Calculated properties

CuPtPTe2 (Cmc21); r2SCAN-L; DOS near EF (about ±0.2 eV): 0.239 states/eV per atom
NiCu4Ag2In2 (C2/m); vdW-DF-C09; DOS near EF (about ±0.2 eV): 0.364 states/eV per atom
FeUS3 (Cmcm); DFT (LDA); DOS near EF (about ±0.2 eV): 1.345 states/eV per atom; spin polarisation near the Fermi level: 84.85 %; largest atomic spin magnetic moment: 1.554 μB
NiPd5Ge4 (Pm), uniaxial strain ε = +0.75% along [100]; hybrid DFT (HSE06); DOS near EF (about ±0.2 eV): 0.149 states/eV per atom; total energy per atom referenced to zero strain: 0.291 meV atom⁻¹; uniaxial stress (tension positive): 0.823 GPa
CuPtBa2Sb2 (P-6m2), (0001) biaxial strain, ε∥ = +3%, ε⊥ = 0; DFT (PBEsol); DOS near EF (about ±0.2 eV): 0.521 states/eV per atom; total energy per atom referenced to zero strain: 25.88 meV atom⁻¹; mean in-plane stress σ∥ (positive = tensile): 4.533 GPa
MnTiVO4 (Cm), +1.6% biaxial strain in the (010) plane; DFT (r2SCAN) (remark: doubtful: the average over energy may be far from the value at the Fermi level itself, and can even change the other way); DOS near EF (about ±0.2 eV): 0.155 states/eV per atom
Ru3RhPt2 (P3m1); rMS-RPBEl; DOS near EF (about ±0.2 eV): 1.068 states/eV per atom
Al3Cu3Ag (I4mm); MS1; DOS near EF (about ±0.2 eV): 0.203 states/eV per atom
Zn3As2 (zinc arsenide) (R-3c); DFT (r2SCAN); DOS near EF (about ±0.2 eV): 0.034 states/eV per atom
Sc2C (discandium carbide) (P-3m1), biaxially strained by -1.5% in the (0001) plane; DFT (r2SCAN); DOS near EF (about ±0.2 eV): 0.731 states/eV per atom; mean magnitude of the group velocity on the Fermi surface: 2.255 10⁵ m/s; total energy per atom referenced to zero strain: 6.515 meV atom⁻¹; mean in-plane stress σ∥ (positive = tensile): -4.022 GPa
gray arsenic; BLYP (remark: doubtful: the k-mesh, or the interpolation on it, may be too coarse); DOS near EF (about ±0.2 eV): 0.092 states/eV per atom
RhGe2 (Fm-3m); WC; DOS near EF (about ±0.2 eV): 0.420 states/eV per atom; mean magnitude of the group velocity on the Fermi surface: 7.419 10⁵ m/s
GaPt5As (P4/mmm); hybrid DFT (HSE06); DOS near EF (about ±0.2 eV): 0.101 states/eV per atom
Ti2V3Fe (R-3m); DFT (PBEsol); DOS near EF (about ±0.2 eV): 0.886 states/eV per atom; Voigt–Reuss–Hill shear modulus: 64.06 GPa; polycrystalline Young's modulus (Hill): 172.3 GPa; second-order elastic constant C11: 259.4 GPa; second-order elastic constant C12: 130.9 GPa; second-order elastic constant C13: 155.1 GPa
SnWSSe3 (Pm); DFT (LDA); DOS near EF (about ±0.2 eV): 0.257 states/eV per atom
SnRh (Pnma); DFT (PBEsol); DOS near EF (about ±0.2 eV): 0.451 states/eV per atom